{"compound": "Mn2Cu3Ga", "space_group": "P-3m1", "method": "r2SCAN meta-GGA", "theoretical band-gap energy [eV]": 0.0}